Calculated properties

1. NiPtCoFe5 in P4/mmm, uniaxial [010] strain of +0.8%: DFT (PBEsol) theoretical bandgap 0.00 eV
2. Ga2Ni2CaLi in Cmcm: DFT (PBE) net magnetization 0.00 μB/atom
3. Si2GeO6 in C2, [100] axis strained by +1.5%, remaining dimensions unchanged: PBE+D3(BJ) theoretical bandgap 4.55 eV
4. vacancy-ordered double perovskite Rb2SnBr6 in Fm-3m, at 3 GPa: DFT (PBEsol) (remark: doubtful) low-frequency dielectric constant 7.2
5. R-Nb2O5, uniaxial [100] strain of +1%: DFT (PBEsol) unit cell dimension a 13.00 Å, lattice parameter b 3.804 Å, unit-cell edge length c 3.949 Å, mass density 4.521 g/cm^3, average nearest-neighbor distance 1.862 Å, shortest bond length from Nb to its first coordination sphere 1.790 Å [lab value: unstrained Nb2O5 (monoclinic): density 4.6 g/cm³]
6. ordered Hf0.5Zr0.5GeO4 in Amm2: r2SCAN meta-GGA (remark: doubtful) hole effective mass (harmonic mean over directions) 1.630 m0
7. PtCo in Pm-3m: WC near-Fermi-level density of states (DOS, window half-width ≈ 0.2 eV) 1.686 states/eV per atom, average Fermi velocity 2.420 10⁵ m/s, spin polarisation near the Fermi level -85.35 %, max. atomic spin moment m_s 1.931 μB [lab value: PtCo (CuAuI type, P4/mmm): ordered moment 1.6 μB (for Co, atomically ordered)]
8. V2WHfO8 in Pmmm: DFT (PBE) formation energy per atom -2.45 eV/atom
9. Cu6Pt3Co3B5 in P-62m: DFT (PBE) net magnetization 0.00 μB/atom
10. NbSSe, 2D slab, biaxially strained in plane by +2%: DFT (PBE) (remark: without LO-TO splitting) maximum zone-center phonon frequency (no LO-TO splitting) 344 cm^-1
11. SnHfO4 in P-4m2: DFT (PBE) unit cell dimension a 3.596 Å, unit-cell edge length c 5.416 Å, mass density 8.565 g/cm^3, average nearest-neighbor distance 2.050 Å, min. NN distance for Sn 2.060 Å
12. hexagonal La2O3 in P-3m1: DFT (PBE) (remark: doubtful) average electron effective mass 1.40 m0